At the r²SCAN on HSE06 geometries level, a pair made of silver on the zinc site and indium on the zinc site in B4 ZnO (charge +1, spin 1/2, about C1 symmetry, nucleus: Zn with 4 O at 1.96 to 1.99 Å, 3.06 Å from the atom with the most spin) shows a quadrupole coupling eQVzz/h of ⁶⁷Zn of 6.93 MHz and a net spin on the atom (in its Voronoi cell) of 0.007 electrons.
According to PBEsol on HSE06 geometries, a pair made of magnesium on the gallium site and zinc on the gallium site in wurtzite GaN (charge 0, spin 1, about Cs symmetry, nucleus: Zn with 4 N at 1.97 to 2.08 Å, part of the defect, 2.08 Å from the atom with the most spin) (remark: probably depends on the cell's size; not a gapped ground state in this method) has a quadrupole coupling eQVzz/h of ⁶⁷Zn of 15.6 MHz and a net spin on the atom (in its Voronoi cell) of 0.061 electrons.
At the HSE06 level, a pair made of germanium on the aluminum site and zinc on the aluminum site in α-Al<sub>2</sub>O<sub>3</sub> (charge +1, spin 1/2, about C1 symmetry, nucleus: Zn with 6 O at 1.92 to 2.18 Å, part of the defect, 2.08 Å from the atom with the most spin) shows a quadrupole coupling eQVzz/h of ⁶⁷Zn of -33.3 MHz, a field-gradient asymmetry η of 0.28, a net spin on the atom (in its Voronoi cell) of 0.131 electrons, a net s spin on the atom (in its PAW sphere) of -0.017 electrons, a net p spin on the atom (in its PAW sphere) of -0.018 electrons and a net d spin on the atom (in its PAW sphere) of 0.167 electrons.